| formula | symmetry | case | theory | remark | result |
|---|---|---|---|---|---|
| LaPbAlTiO6 | P42/mmc | -1% biaxial strain in the (001) plane | mBJ | doubtful | hole mass (harmonic mean over directions) 0.897 m_e |
| orthorhombic SiSe2 | Ibam | +3% biaxial strain in the (100) plane, other dimensions held | DFT (LDA) | doubtful: it relaxed to a cell whose proportions differ from the given one's by over 8% | hole mass (harmonic mean over directions) 1.086 m_e; energy relative to the unstrained cell 10.85 meV/atom; mean in-plane stress, positive in tension 2.135 GPa |
| PbFe2SnO6 | R3 | - | DFT-PBE | - | hole mass (harmonic mean over directions) 1.740 m_e; largest spin moment on one atom 3.748 μB |
| Mg3Cd3S5Se | P3m1 | - | revPBE | - | hole mass (harmonic mean over directions) 0.486 m_e |